First-principles data

| Crystal | System | Functional | Remark | Result |
|---|---|---|---|---|
| anatase TiO2 with 1 Al for Ti and 1 interstitial H in 16 formula units | lowest arrangement found, stress-free, space group P1 | GGA-PBEsol | not checked against measurements | softest optical mode frequency at Γ (49 atoms per cell, LO-TO splitting not included) 72 cm-1; frequency of the hardest optical Γ mode in the 49-atom cell with no LO-TO correction 3397 cm-1 |
| anatase polymorph of TiO2 doped substitutionally with 1 Bi (for Ti) and interstitially with 1 H per 8 formula units | relaxed to zero stress, lowest-energy configuration sampled, SG P1 | GGA-PBEsol | not checked against measurements | softest optical mode frequency at Γ (25 atoms per cell, LO-TO splitting not included) 56 cm-1; frequency of the hardest optical Γ mode in the 25-atom cell with no LO-TO correction 3307 cm-1 |